Computed values

formula  method  closest Cu separation at the diffusion saddle point (lowest-barrier hop) [angstrom]  Δz from the clean surface's topmost atom, at the saddle point of the hop with the lowest activation energy [angstrom]  atoms-in-molecules (AIM) charge at the saddle point of the minimum-barrier hop [e]  magnitude of the Hirshfeld atomic spin population N↑ − N↓ of the adatom at the easiest hop's saddle point [Bohr magnetons]
isolated Ni adatom on Cu(110) under 1.5% biaxial tensile strain  r2SCAN+rVV10  2.29  1.04  0.05  0.97